{"formula": "Pd", "sg": "Fm-3m", "xc": "r2SCAN", "maximum on-site magnetic moment [μ_B]": 0.44, "μ0M [T]": 0.32, "absolute value of the spin polarization at EF [%]": 79, "FM stabilisation energy against the most favourable competing order [meV per magnetic atom]": 12}
{"formula": "ordered Ta1.5Nb0.5Se", "sg": "P4mm, #99", "xc": "vdW-DF-cx", "net magnetization [Bohr magnetons per atom]": 0.00}
{"formula": "AlIr7", "sg": "Fm-3m, #225", "case": "isolated Cu solute atom", "xc": "r2SCAN", "copper heat of solution [eV]": 0.15, "dissolution energy of copper at saturation [eV]": 0.35, "volume change per Cu solute atom [Å3]": -1.2, "ΔH_sol(saturation) − ΔH_sol(elemental reference) [eV]": 0.20}
{"formula": "AlCo6Fe5", "sg": "Immm, #71", "xc": "r2SCAN", "average volume per atom [Å³ per atom]": 11.4}
{"formula": "Bi2CdS4", "sg": "R-3m", "case": "(0001) surface", "xc": "r2SCAN+rVV10", "E_vac − E_VBM [eV]": 6.47}
{"formula": "Ta3YN6", "sg": "P2_1/m, #11", "xc": "HSEsol", "calculated Eg [eV]": 1.25}
{"formula": "CoSr3ON2", "sg": "P4/mmm, #123", "xc": "r2SCAN", "ΔHf [eV per atom]": -1.33}
{"formula": "NbTa7Rh8Sr16O48", "sg": "I4/m, #87", "xc": "r2SCANh", "calculated Eg [eV]": 2.54}
{"formula": "InFe3(221) surface", "sg": "Pm-3m, #221", "xc": "r2SCAN", "specific surface energy [J/m2]": 1.65}
{"formula": "GaIrTh", "sg": "P-62m, #189", "xc": "r2SCAN", "density [g/cm³]": 13.31, "decomposition energy (negative if stable) [meV/atom]": -56, "E_coh per atom [eV per atom]": 6.29, "Fermi-level density of states [per eV per atom]": 0.57}
{"formula": "defect chalcopyrite cadmium thiogallate", "measured": "density = 4.03 g/cm³ (defect chalcopyrite)", "xc": "r2SCAN+rVV10", "density [g/cm³]": 4.03, "decomposition energy (negative if stable) [meV/atom]": -30, "E_coh per atom [eV per atom]": 3.66}
{"formula": "CuSn2Sb3", "sg": "P3m1", "xc": "r2SCAN+rVV10", "density [g/cm³]": 6.70, "decomposition energy (negative if stable) [meV/atom]": 104, "E_coh per atom [eV per atom]": 3.15, "Fermi-level density of states [per eV per atom]": 0.46}
{"formula": "cooperite (platinum monosulfide)", "xc": "G₀W₀@r2SCAN (with r2SCAN's spin-orbit coupling added)", "calculated direct QP gap (G₀W₀+SOC) [eV]": 1.37, "calculated difference between the direct and fundamental band gaps (G0W0+SOC) [eV]": 0.03}
{"formula": "caesium tetrafluoroborate", "sg": "Pnma, #62", "xc": "r2SCAN+rVV10, harmonic", "softest optical mode frequency at the Γ point (r2SCAN, negative for an unstable mode) [1/cm]": 27, "largest vibrational wavenumber at the Brillouin-zone centre (r2SCAN, LO shift omitted) [1/cm]": 1147, "lowest r2SCAN vibrational frequency among modes that double the unit cell (negative for an imaginary mode) [1/cm]": 23, "largest imaginary phonon frequency (r2SCAN, given as negative, 0 if none) [1/cm]": 0, "highest lattice vibrational frequency from the r2SCAN meta-GGA [1/cm]": 1155, "centre of gravity of the r²SCAN vibrational density of states [1/cm]": 387}
{"formula": "delafossite CuAlO2", "sg": "R-3m", "case": "interstitial Fe", "xc": "r2SCAN, against HSE06's band edges", "depth of the defect's deepest level from the nearer band edge [eV]": 0.87}
{"formula": "Bi3InS6", "sg": "R3m", "xc": "r2SCAN", "average volume per atom [Å³ per atom]": 26.3}
{"formula": "Pt5S4", "sg": "P21/c", "case": "(001) surface", "xc": "the study of adsorption in BEEF-vdW (on RPBE's structures)", "BEEF-vdW ensemble uncertainty in the O adsorption energy [eV]": 0.04, "BEEF-vdW uncertainty in the adsorption energy of OOH [eV]": 0.29, "BEEF-vdW error estimate for the adsorption energy of O relative to that of OOH [eV]": 0.29}
{"formula": "Gd3Si2O8Br", "sg": "Ima2, #46", "xc": "r2SCAN", "ΔHf [eV per atom]": -3.39}
{"formula": "Cu4Sc3Si4(011) surface", "sg": "Immm, #71", "xc": "r2SCAN", "specific surface energy [J/m2]": 1.76}
{"formula": "BeMgO2", "sg": "Pna2_1, #33", "xc": "r2SCAN", "ΔHf [eV per atom]": -2.87}
{"formula": "Sn7TeI12", "sg": "R-3, #148", "xc": "r2SCAN+rVV10", "net magnetization [Bohr magnetons per atom]": 0.00}
{"formula": "higher manganese silicide Mn4Si7", "case": "F interstitial (F_i)", "xc": "r2SCAN", "remark": "with the framework broken", "Eb of one added F atom [eV]": -0.47}
{"formula": "NiDySi", "sg": "Pnma, #62", "xc": "HSE06", "remark": "4f levels left out", "calculated Eg [eV]": 0.00}
{"formula": "Pd6LaSi4", "sg": "P-6m2, #187", "xc": "LDA", "ΔHf [eV per atom]": -0.87}
{"formula": "Ga3Zn4La(102) surface", "sg": "P4/mmm, #123", "xc": "r2SCAN", "remark": "on (102), N next to La, H to Ga and La", "Ea(NH3* dissociation, r2SCAN) [eV]": 1.30, "Ea(NH3(g) dissociative adsorption, r2SCAN) [eV]": 0.42, "r2SCAN transition-state energy for NH3 dissociation [eV]": 0.42}
{"formula": "Ir2MgTb2", "sg": "C2/c, #15", "case": "neutral Tb vacancy (V_Tb)", "xc": "r2SCAN", "remark": "4f moments left out", "total magnetic moment change ΔM upon vacancy formation [μ_B]": 0.00}
{"formula": "CdAlSbTe", "sg": "R3m", "xc": "HSE06 with spin-orbit coupling", "bandgap calculated using HSE06 with SOC [eV]": 1.75, "energy separation between the VBM and the split-off band in HSE06 [eV]": 0.817, "VBM spin splitting (HSE06) [meV]": 0.000, "coefficient of the k-linear term in the valence-band-edge spin splitting calculated with HSE06 [eV Å]": 0.02, "HSE06 Rashba fraction of the VBM spin texture [%]": 0.00, "HSE06 spin splitting at the conduction band minimum [meV]": 0.000}
{"formula": "CuMg2(011) surface", "sg": "Fddd, #70", "xc": "r2SCAN", "WF [eV]": 3.74}
{"formula": "Au5Co4(211) surface", "sg": "I4/mmm, #139", "xc": "r2SCAN", "WF [eV]": 4.70}
{"formula": "NiMgSb2(01-11) surface", "sg": "P-3m1, #164", "case": "non-spin-polarized", "xc": "r2SCAN", "WF [eV]": 4.06}
{"formula": "pyrite-type CdS2", "xc": "derived from HSE06, and from the study of doping limits (r2SCAN+rVV10, against HSE06's band edges)", "width of the Fermi-level window between the doping limits [eV]": 1.85}
{"formula": "HfRb2Se3", "sg": "C2/c, #15", "xc": "r2SCAN+rVV10", "shear modulus of elasticity [GPa]": 10, "Young modulus [GPa]": 26}